{"compound": "bare (10-10) β-Si3N4", "system": "surface Si atom (bonded to 3 N, and to Br of the adsorbate; 0.4 Å above the adsorbate-free surface's top heavy atom) beside reacted HBr (split into Br (on Si) and H (on N)), adsorbed at a surface density of 0.76 × 10¹⁴ per cm²", "method": "r²SCAN on r²SCAN+rVV10 geometries", "remark": "other products may be lower", "ground-state Bader charge of Si [e]": 3.00, "Bader charge on core-ionised Si, counting the hole's positive charge [e]": 2.67}
{"compound": "the gas-phase ion-pair formation e⁻ + WCl5(py) → WCl4(py)⁺ + Cl⁻ + e⁻", "system": "py: pyridine", "method": "ωB97M-V//ωB97X-D3(BJ)", "remark": "not checked against measurements", "E_th (thermochemical, 0 K) [eV]": 6.48}
{"compound": "ZnF2(110) with a single ZnF2 unit added", "system": "reaction Zn(HCOO)* + F* + HCOOH(g) → Zn(HCOO)2* + HF(g) at the added Zn atom (originally bonded to 5 F), periodic surface cell, 1.65 nm² in area", "method": "ωB97M-V//r²SCAN+rVV10", "remark": "not checked against measurements", "reaction energy of the ligand's uptake [eV]": -0.53}
{"compound": "Ge(111) with a monolayer of H (one on each outermost Ge atom)", "system": "etch step (*Ge)3GeH + NF2(g) → (*Ge)3Ge• + NHF2(g) (NF2• taking H), simulation box with 1.25 nm² in-plane area", "method": "transition-state theory on r²SCAN+rVV10", "remark": "this method missed its lab check on barriers; semilocal DFT tends to lower or remove radicals' barriers", "log10(r/s⁻¹) for barrier crossing per vacant site from the gas at 1 Torr and 25 °C": 0.5, "log10(r/s⁻¹) for barrier crossing per vacant site from the gas at 1 Torr and 250 °C": 1.5, "log10(r/s⁻¹) for barrier crossing per vacant site from the gas at 1 Torr and 600 °C": 2.2, "common logarithm of the rate coefficient in s⁻¹ for crossing the barrier from the adsorbed state at 25 °C": 8.7}
{"compound": "cubic Y2O3", "system": "Sb replacing Y (SbY), Y site with O coordination number 6 and average bond distance 2.28 Å, supercell moment 0 μB for charge -2, 1 μB for charge -3", "method": "r²SCAN", "remark": "it has rearranged away from the named sites; one charge is never the lowest (negative U); one charge would lose its carrier to a band; the host itself traps this carrier about as well; this method missed its lab check", "(-2/-3) level relative to the valence band maximum [eV]": 4.70, "(-2/-3) level's depth below the conduction band minimum [eV]": -0.03}
{"compound": "In-Ga-Zn oxide (amorphous, 4:2:3 metal atomic ratio)", "system": "In atom (neighbours O at 2.09, 2.10, 2.11, 2.23 and 2.38 Å; nearest metal In at 3.33 Å; 7.32 Å from the defect) at an O vacancy holding one H (charge 0; as H on metal; the missing O was bonded to 3 In; nearest metals In at 2.1 Å, In at 2.2 Å, In at 2.3 Å, Ga at 3.0 Å and Zn at 3.4 Å)", "method": "HSE06 on r²SCAN geometries", "remark": "a learned potential made the glass; it may ionize in a larger cell; this form is never the stable one in HSE06", "local s spin magnetization inside the PAW sphere [electrons]": 0.002, "p-orbital spin population in the atom's PAW sphere [electrons]": 0.000, "spin-up minus spin-down d occupation in the atom's PAW sphere [electrons]": 0.000}
{"compound": "hydrogen-terminated silicon (100)-(2×1) with one hydrogen atom at each end of every dimer", "system": "band of the symmetric Si-O stretch of O bonded to C and Si (mixed with the skeletal bend at CH bonded to two C; the lower in wavenumber of 2 such; one mode per cell) at the reacting site after the step Si-H* + SiPh(OMe)3 → Si-SiPh(OMe)2* + MeOH, computational cell 1.2 nm² in area", "method": "r²SCAN+rVV10", "remark": "the product may have lower forms", "harmonic wavenumber [cm-1]": 692, "harmonic vibrational frequency upon H-to-D isotopic substitution [cm-1]": 668}
{"compound": "one O atom on free-standing monolayer H-phase MoS2 with the closest cross-face pair of S vacancies", "method": "transition-state theory on r²SCAN+rVV10", "remark": "not checked against measurements; bonds of the sheet break open; only between two bound sites, not for getting free; assumes that the spin changes freely; leaving the opening costs more; rough, by a factor of ten or more; no tunnelling", "log₁₀(k/s⁻¹) for through-sheet barrier crossing from the landing site at 25 °C": -7.3, "log10 of the attempt frequency in s⁻¹ for penetrating the sheet from the landing site, 25 °C": 13.2, "log₁₀(k/s⁻¹) for through-sheet barrier crossing from the landing site at 400 °C": 4.0, "log10 of the attempt frequency in s⁻¹ for penetrating the sheet from the landing site, 400 °C": 13.1}
{"compound": "the reaction SiH3N(CH3)2* → N(CH3)2* + SiH3* on Si-terminated PtSi(011) (axes b < a < c) precovered with 6.3 Cl per nm²", "system": "1.58 nm² cell", "method": "optB88-vdW//rev-vdW-DF2", "remark": "the same calculation in rev-vdW-DF2 missed its lab check on clean surfaces' barriers; the surface itself rearranges", "E_a from the adsorbed reactant [eV]": 1.16, "E_a,app (from the gas-phase reactant) [eV]": 0.66}
{"compound": "wet-etch step in which aqueous OH⁻ cleaves SiH2(OH)-H at the Si-H bond", "system": "3 extra explicit H2O, [etchant] = 1 M, associative pathway", "method": "DLPNO-CCSD(T)/CBS//B3LYP-D4 plus ωB97M-V/SMD solvation", "remark": "this method missed its lab check", "ΔG of the reactant complex vs. separated reactants (25 °C) [kJ/mol]": -13.0, "Gibbs free energy of the first transition state (Si-O bond formation and H transfer) relative to the separated reactants at 25 °C [kJ/mol]": 46.5, "Gibbs free energy of the first intermediate (adduct) relative to the separated reactants at 25 °C [kJ/mol]": 15.5, "ΔG of TS2 vs. separated reactants (Si–H cleavage, 25 °C) [kJ/mol]": 52.4, "relative free energy of the bond-cleaved second intermediate bearing a new group on its center (25 °C, sum of isolated reactants set to zero) [kJ/mol]": 23.0, "free energy of the third activated complex (H transfer) relative to the sum of the individual reactant free energies at 25 °C [kJ/mol]": 23.7}
{"compound": "TaB2", "space_group": "P6/mmm", "system": "interstitial Ti", "method": "PBEsol on r²SCAN geometries", "remark": "not checked against measurements; it pushes an atom of B off its site", "solution energy of Ti relative to bulk Ti [eV]": 9.32}
{"compound": "baddeleyite (ZrO2)", "system": "Al-Ga pair (AlZr–GaZr), charge -1, spin 1/2, about C1 symmetry, nucleus: Al with 6 O at 1.88 to 2.04 Å, part of the defect, 1.94 Å from the atom with the most spin", "method": "PBEsol on HSE06 geometries", "remark": "this charge is never the stable one", "quadrupole coupling constant C_Q(²⁷Al) [MHz]": 3.61, "net spin within the atom's Voronoi cell [electrons]": -0.007}
{"compound": "B1 ZrN", "system": "V_Zr-mediated Nb_Zr diffusion, path: the lowest for long-range travel", "method": "r²SCAN", "remark": "a rival form or path lies close; not checked against measurements", "lowest eigenvalue of the saddle-point elastic dipole tensor relative to the orientation-averaged ground state (positive for lattice expansion) [eV]": 2.8, "second-largest eigenvalue of the migration dipole tensor P_sad − ⟨P_gs⟩, ground state averaged over its orientations, positive sign for dilation [eV]": 9.6, "ΔP_max, largest principal elastic dipole of the transition state after subtracting the orientation-averaged ground-state dipole (positive for dilatation of the crystal) [eV]": 26.6}
{"compound": "fluorinated rutile SnO2(110) surface with F coverage of 9.3 nm⁻²", "system": "reaction Sn* + F* + SiI4(g) → SnI* + SiFI3(g) at a top Sn atom (originally bonded to 5 O and 1 F), periodic surface cell, 1.29 nm² in area", "method": "RPBE//r²SCAN+rVV10", "remark": "not checked against measurements; sensitive to the slab's thickness", "reaction energy of the ligand's uptake [eV]": -0.71}
{"compound": "AsH3 adsorbed on hydroxylated monoclinic HfO2(-111), with 2.3 terminal OH, 2.3 bridging OH and 2.3 H2O per nm²", "system": "non-dissociative adsorption, θ = 0.76 nm⁻²", "method": "r²SCAN+rVV10", "substrate deformation energy E_def,sub [eV]": 0.08, "distortion energy of the adsorbate, E_dist,ads [eV]": 0.03, "interaction energy between the distorted adsorbate and distorted surface [eV]": -0.66, "E_c^nl contribution to E_ads [eV]": -0.23, "change in zero-point energy upon adsorption [eV]": 0.05, "highest-frequency harmonic mode of the adsorbate [cm-1]": 2257}
{"compound": "amorphous oxide of In and Ga in the atomic ratio 1:5", "system": "Ga atom (bonded to 4 O at 1.79 to 2.00 Å), defect-free, melt-quenched sample 4", "method": "LAK on r²SCAN geometries", "remark": "such values missed their lab check; a learned potential made the glass", "⁷¹Ga QCC (C_Q) [MHz]": -26.5}
{"compound": "amorphous InGaZnO4 surface at a coverage of 6.9 OH per nm²", "system": "C atom (in C4H11O3Si; bonded to 2 H, O and C; one of 2 alike) of the adsorbed product of the step O-Si(OEt)3* + H2O → O-Si(OH)(OEt)2* + EtOH (earlier: Si(OEt)4 binds at O-H and loses OEt as EtOH), adsorbed at a surface density of 0.86 × 10¹⁴ per cm²", "method": "r²SCAN ΔSCF on r²SCAN+rVV10 geometries", "remark": "its lab check passed, but had no case like this; one small patch, and a learned potential made the glass; the surface is metastable, as it has a lower form; the product may have lower forms", "C 1s binding energy (referenced to the vacuum level of the adsorbate-free surface, calibrated to one measured line) [eV]": 290.90}
{"compound": "SiH3Cl* → SiH2Cl* + H* on CoSi(100) (Co/Si-terminated) with 3.2 nm⁻² of preadsorbed N,N'-dimethylacetamidinate", "system": "1.56 nm² cell, Me-amd: N,N'-dimethylacetamidinate", "method": "rev-vdW-DF2", "remark": "this method missed its lab check on clean surfaces' barriers; the layer has a lower arrangement that the search missed; the surface itself rearranges; the layer rearranges into a higher form than its reference, and a lower one may exist", "E_a,app (from the gas-phase reactant) [eV]": -0.34}
{"compound": "free-standing (-111) slab of monoclinic (P21/c) Hf0.5Zr0.5O2 with 5 cation layers", "system": "layered Hf/Zr ordering, 5 adsorbed H2O per face, 44 Å² surface cell", "method": "r²SCAN+rVV10", "remark": "not checked against measurements; some molecules are loosely bound and turn easily; sensitive to the arrangement of H; the k-mesh can miss a band edge", "electron affinity χ at the face with the lower vacuum level [eV]": 1.32}
{"compound": "ZnO(10-10) (wurtzite), fluorinated, 11.9 F per square nanometre", "system": "surface Zn atom (bonded to O and 2 F, and to N of the adsorbate; 0.2 Å below the adsorbate-free surface's top heavy atom) beside intact adsorbed SiMe2(NMe2)2, adsorbed at a surface density of 0.75 × 10¹⁴ per cm²", "method": "r²SCAN+rVV10", "remark": "the surface is metastable, as it has a lower form; a bond of the surface opens", "Zn–O bond length [Å]": 1.93, "shortest Zn–F bond [Å]": 1.99, "longest Zn–F bond length [Å]": 2.00, "Zn–N bond length to the adsorbate [Å]": 2.10}
{"compound": "hydroxylated α-Al2O3(0001), with 15.3 bridging OH per nm²", "system": "band of the antisymmetric Si-O stretch of O bonded to two Al and Si (mixed with the rock of CH3 bonded to Si; one mode per cell) at the reacting site after the step O-H* + O-SiMe2(NMe2)* → (O)2SiMe2* + HNMe2 (earlier: SiMe2(NMe2)2 binds at O-H and loses NMe2 as HNMe2), 1.4 nm² cell", "method": "PBEsol", "remark": "such values missed their lab check in r2SCAN+rVV10; the product may have lower forms", "harmonic wavenumber [cm-1]": 863}
{"compound": "loss of one H atom from adsorbed OOH to the Pt(111) surface, leaving O2* and H*", "method": "harmonic transition-state theory on optB88-vdW//rev-vdW-DF2", "remark": "the same calculation in rev-vdW-DF2 missed its lab check on barriers", "log10 of the forward rate constant in s⁻¹ at 200 °C": 8.0, "log10 of the forward rate constant in s⁻¹ at 300 °C": 8.7, "log10 of the forward rate constant in s⁻¹ at 400 °C": 9.3, "log10 of the site-normalized backward rate constant in s⁻¹ at unit coverages, 300 °C": 8.7}
{"compound": "adsorbate-free Mo(110)", "system": "C atom (bonded to H and 2 C, and to Mo of the surface; one of 2 alike) of intact adsorbed MgCp2, adsorbed at a surface density of 0.89 × 10¹⁴ per cm²", "method": "RPBE ΔSCF on r²SCAN+rVV10 geometries", "remark": "its lab check passed, but had no case like this; partly dissociated, with a bond stretched by over 18%", "C 1s core-level binding energy relative to E_F (calibrated against one experimental peak) [eV]": 284.07}
{"compound": "aqueous half-reaction [Ru(NH3)4(H2O)2]⁴⁺ + e⁻ ⇌ [Ru(NH3)4(H2O)2]³⁺", "method": "r²SCAN-D4/SMD//B3LYP-D4 with no outer waters and a literature proton hydration energy", "remark": "the same calculation in ωB97M-V/SMD missed its lab check; the method's mean absolute error on like measurements is 0.26 V", "standard-state reduction potential referenced to SHE [V]": 2.24}
{"compound": "low-cristobalite SiO2(101) (single-silanol coverage: 4.9 nm⁻²)", "system": "band of the symmetric C-H stretch of CH3 bonded to C (6 modes per cell) at the reacting site after the step O-H* + Hf(OiPr)4 → O-Hf(OiPr)3* + iPrOH, computational cell 1.6 nm² in area", "method": "r²SCAN+rVV10", "remark": "not checked against measurements; the product may have lower forms", "infrared intensity per cell for polarization perpendicular to the surface [km/mol]": 26}
{"compound": "(10-10) surface of AlN with one NH2 group on each outermost aluminum atom and one hydrogen atom on each outermost nitrogen atom", "system": "reaction N-H* + SiH2(NEt2)2 → N-SiH2(NEt2)* + HNEt2 (first ligand exchange), simulation box cross-sectional area: 0.93 nm2", "method": "r²SCAN+rVV10", "length of the newly formed Si–N bond in the product [Å]": 1.71}
{"compound": "antiparallel bilayer of GaSe-type AlS on GaS sliding from AbbA BaaB to AbbA CbbC stacking", "system": "site order bottom to top, uppercase = anion, coherently strained layers", "method": "LDA", "remark": "not checked against measurements", "a [Å]": 3.523, "change in the electrostatic potential jump, upper minus lower vacuum [mV]": 33.0, "switchable 2D polarisation (half the magnitude of the change in vertical dipole per unit area) [pC/m]": 0.146, "sliding barrier per unit cell out of AbbA BaaB stacking [meV per unit cell]": 13.77, "sliding barrier per area (out of AbbA BaaB stacking) [meV/Å²]": 1.281, "interlayer sliding barrier from the AbbA CbbC stacking [meV per unit cell]": 9.23}
{"compound": "dissociation of adsorbed Ti(CH3)Cl3 into adsorbed TiCl3 and CH3 on the Si-terminated (111) surface of C54 TiSi2 carrying 17.6 Ti atoms per nm²", "system": "slab area 1.36 × 10⁻¹⁴ cm² per cell", "method": "harmonic transition-state theory on r²SCAN+rVV10//rev-vdW-DF2", "remark": "the same calculation in rev-vdW-DF2 missed its lab check on clean surfaces' barriers; may be too fast, as any rise to the separated fragments isn't counted", "reactive sticking coefficient at 300 °C (log10)": 0.0}
{"compound": "Mg-substituted GaP (F-43m, Ga-site dopant fraction 6.25%, dopant concentration 1.5×10²¹ cm⁻³)", "system": "without spin-orbit coupling, periodic arrangement of neutral dopant atoms, undoped bulk r2SCAN cell dimensions", "method": "LAK on r²SCAN geometries", "remark": "not checked against measurements", "number of free holes per dopant atom": 1}
{"compound": "aqueous etch step in which H2O cleaves the Si-Si bond of SiF3-Si(SiH3)(GeH3)2 (cluster model of SiGe)", "system": "extra explicit H2O: 3, medium: pure water, mechanism: associative", "method": "ωB97M-V/C-PCM//B3LYP-D4", "remark": "this method missed its lab check", "overall free-energy barrier ΔG‡ (25 °C, largest climb from the reactants or any earlier minimum) [kJ/mol]": 86.2, "per-bond log10 TST rate (rate in s⁻¹) in water alone at T = 25 °C": -2.3}
{"compound": "gaseous BFBr2", "system": "name: dibromofluoroborane", "method": "G0W0@ωB97X-D3(BJ)//ωB97X-D3(BJ)", "remark": "not checked against measurements", "binding energy of occupied level 10, counted from the highest, with levels of like energy grouped [eV]": 24.8, "binding energy of occupied level 11, counted from the highest, with levels of like energy grouped [eV]": 25.5, "binding energy of occupied level 12, counted from the highest, with levels of like energy grouped [eV]": 38.8}
{"compound": "transition state in the aqueous cleavage of the Si-H bond of Si-H on the dimer of a nine-atom cage cut from Si(100) and capped with H (a cluster model of silicon) by HF with H3O⁺", "system": "3 further explicit waters, etchant at 1 mol/L, its parts already together, direct path with no adduct; at this point: Si-F forms, Si-H breaks and H transfer", "method": "ωB97M-V/SMD//B3LYP-D4", "Si-H WBO (bond to leaving group)": 0.42, "intrinsic atomic orbital (IAO) charge on the Si center [e]": 0.52, "leaving-hydrogen IAO charge [e]": -0.27, "Wiberg bond index of the forming Si–F bond": 0.47}